{"compound": "germanium dangling bond with two O back-bonds and one Ge back-bond near the GeO2/Ge(001) interface (model no. 2)", "system": "1.1 Å into the amorphous GeO2 from interface 1, total charge 0, reaction: Ge-H → bare Ge + H on a nearby anion", "method": "HISS", "remark": "one path at one site in one model; an end point may not be fully relaxed; the products have a lower arrangement; not checked against measurements", "reverse barrier [eV]": 0.17, "reaction energy (final less initial state) [eV]": 1.19}
{"compound": "HfSiO4", "space_group": "I41/amd", "system": "F on O's site next to a vacancy of O, charge -2, spin 1/2, about Cs symmetry, nucleus: Hf with 7 O at 2.20 to 2.72 Å and 1 Si at 2.51 Å, with the most spin", "method": "PBEsol on HSE06 geometries", "remark": "hardly checked against measurements for such a metal; the orbital term is left out, and may be large; the isotropic part lacks core polarization", "isotropic ¹⁷⁷Hf hyperfine coupling a [MHz]": -29.2, "axial ¹⁷⁷Hf hyperfine coupling b (A∥ = a + 2b) [MHz]": -10.9}
{"compound": "H-terminated Ge(111) (one H per top Ge atom) with 7.2 H per nm² replaced by F", "system": "removal of one surface atom as GeF2(g), 1.25 nm² cell", "method": "RPBE//r2SCAN+rVV10", "remark": "not checked against measurements; an upper bound", "removal energy (at the easiest site found, with any ligands taken from the surface) [eV]": 1.30}
{"compound": "gas-phase abstraction Mo((CH3)3CN)2(N(CH3)2)2 + H → Mo((CH3)3CN)2(CH3NCH2)(N(CH3)2) + H2", "method": "r2SCAN-D4//ωB97X-D3(BJ)", "remark": "the same calculation in ωB97M-V missed its lab check on transition metals' reaction enthalpies", "reaction enthalpy at 298 K [kJ/mol]": -80.4}
{"compound": "HfZrO4", "space_group": "Pc, monoclinic", "system": "nitrogen-tantalum pair (N(O)–Ta(Hf)), polar orthorhombic phase, Hf and Zr in alternate (001) planes, charge +2, at a 3-fold site of O, C1 symmetry", "method": "RPBE at r2SCAN's lattice", "bond length N-O (at the defect) [Å]": 1.555}
{"compound": "Cu", "space_group": "Fm-3m, cubic", "system": "adsorbed atomic Br on the (111) surface, unreconstructed, with the A step (close-packed, with a square microfacet), on the vicinal (557) surface with terraces 12.4 Å wide, one Br per 7.6 Å of step, with Br at the step, in an hcp hollow, bonded to 2 Cu of the terrace and 1 Cu of the step's foot", "method": "GGA-PBEsol", "height above the unrelaxed step edge [Å]": 0.00, "offset from the unrelaxed step edge towards the lower terrace [Å]": 2.96, "shortest Br-Cu distance [Å]": 2.52}
{"compound": "a-SiC:H (42 at.% H, Si40C44H60)", "system": "reaction Si-CH3 + HBr → Si-Br + CH4 of one molecule with one Si-CH3 bond, at one 1.88 Å bond picked for a low transition state, with the attacked Si bonded to 4 C, and the leaving C to 3 H and 1 Si at angles of 106°, 108° and 120° to the bond", "method": "r2SCAN on r2SCAN+rVV10 geometries", "remark": "not checked against measurements; the glass is a bond-switching model", "energy of the molecule beside the bond before it reacts (relative to the free gas and the empty glass) [eV]": 0.94}
{"compound": "amorphous Ga-Zn-O with Ga:Zn = 1:5", "system": "Zn atom (bonded to 4 O; 3.75 Å from the defect) at an O vacancy holding one H (charge +1; as H on metal; the missing O was bonded to 1 Ga and 2 Zn; nearest metals Ga at 1.8 Å, Zn at 1.9 Å, Zn at 2.4 Å, Zn at 3.3 Å and Zn at 3.6 Å)", "method": "HSE06 on r2SCAN geometries", "remark": "such values missed their lab check; a learned potential made the glass", "quadrupole coupling C_Q of ⁶⁷Zn [MHz]": 27.2}
{"compound": "bare ruthenium (0001) substrate", "system": "band of the antisymmetric N-C stretch of CH3 bonded to N (mixed with the rock of CH3 bonded to N; the higher in wavenumber of 2 such; 4 modes per cell) at the reacting site after the step Ta(NMe2)5 → Ta(NMe2)4* + NMe2*, 1.0 nm² cell", "method": "GGA-PBEsol", "remark": "not checked against measurements; another conformer than in r2SCAN+rVV10; the product may have lower forms", "infrared intensity (per cell, field normal to the surface) [km/mol]": 0.9}
{"compound": "HF* → F* + H* on Si-terminated NbSi2(10-12) with 16.3 F/nm² preadsorbed", "system": "1.53 nm² cell", "method": "RPBE//rev-vdW-DF2", "remark": "the layer has a lower arrangement that the search missed; the barrier may be too high, as the path starts above the reactants' lowest state; the surface itself rearranges; the layer rearranges into a higher form than its reference, and a lower one may exist; may include a further rebuilding of the surface", "energy of the transition state relative to the gas-phase reactant [eV]": 1.67, "energy of the transition state less that on the clean surface, both relative to the gas [eV]": 1.39}
{"compound": "N_C–H complex near the interface between SiO2 and the polar faces of 4H-SiC", "system": "3.9 Å into the 4H-SiC from interface 1, the Si face, (0001), of 4H-SiC against SiO2", "method": "HSE", "remark": "one site in one model; the passivant doesn't stay bonded at the defect; its depth differs with its charge; not checked against measurements", "binding energy (positive if bound) relative to interstitial H 7.0 Å into the 4H-SiC (Fermi level at the VBM of 4H-SiC) [eV]": -0.36}
{"compound": "a-Si2N2O slab carrying 1.7 NH2, 3.4 OH and 3.4 NH per nm² of surface", "system": "etch step (*N)(*O)2Si(NH2) + HF(g) → (*O)2SiF(NH2) + *NH (HF breaking the Si-N back bond), at the Si that starts bonded to O at 1.63, O at 1.64, N at 1.71 and N at 1.72 Å, whose 1.72 Å bond breaks, 1.18 nm² cell", "method": "HSE06-D3(BJ)//r2SCAN+rVV10", "remark": "not checked against measurements; its edge-sharing tetrahedra may be unusually reactive; one patch of a glass that a learned potential made; one site of one small amorphous model; the surface is metastable, as it has a lower form", "reaction energy (from the separated reactants to the product) [eV]": -0.49}